DFT results

We ran DFT-r2SCAN on intermetallic Ag<sub>10</sub>InSn (space group C2/m) (biaxially strained by -3% in the (001) plane) and found that its average in-plane stress (tensile positive) is -1.899 GPa. We ran BEEF-vdW on intermetallic AgCu<sub>8</sub> (space group I4/mmm) (biaxially strained by +1.6% in the (001) plane) and found that its average in-plane stress (tensile positive) is 1.422 GPa. We ran DFT-PBEsol on intermetallic Y<sub>3</sub>Rh<sub>2</sub>Ag (space group P4/mmm) (biaxially strained by +1.5% in the (001) plane) and found that its average in-plane stress (tensile positive) is 1.691 GPa. When SnMo2S5Se (space group Cm) (-3% biaxial strain in the (001) plane) is calculated with r2SCAN+rVV10, the average in-plane stress (tensile positive) is -3.511 GPa. We ran TM on RbBrF<sub>6</sub> (space group R-3m) (biaxially strained by +1.5% in the (10-10) plane) and found that its average in-plane stress (tensile positive) is 0.683 GPa. When intermetallic In<sub>2</sub>SnBi<sub>2</sub> (space group C2/m) (biaxially strained by -0.5% in the (100) plane) is calculated with DFT-PBEsol, the average in-plane stress (tensile positive) is -0.394 GPa. When Hf<sub>4</sub>SnPbAs<sub>6</sub> (hafnium tin lead arsenide) (space group I-42m) (+1.6% equibiaxial strain in (100), other strain components zero) is calculated with DFT-PBEsol, the average in-plane stress (tensile positive) is 4.169 GPa. We ran DFT-r2SCAN on Sr<sub>2</sub>ZnO<sub>3</sub> (strontium zinc oxide) (space group Pnma) (+2% equibiaxial strain in (100), other strain components zero) and found that its average in-plane stress (tensile positive) is 3.810 GPa. We ran DFT-r2SCAN on Lu2OSeF2 (space group R-3m) (+2% biaxial strain in the (11-20) plane, other dimensions held) and found that its average in-plane stress (tensile positive) is 4.993 GPa. We ran r2SCAN+D3(BJ) on orthorhombic HgO (+2% equibiaxial strain in (001), other strain components zero) and found that its average in-plane stress (tensile positive) is 2.339 GPa. When MgAgCl3 (space group R-3) (+3% biaxial strain in the (0001) plane) is calculated with PBEsol+D3(BJ), the average in-plane stress (tensile positive) is 2.361 GPa. When titanium gold nitride (Ti3AuN) (space group Pm-3m, no. 221) ((001) biaxial strain, ε = +2%) is calculated with HISS, the average in-plane stress (tensile positive) is 3.669 GPa.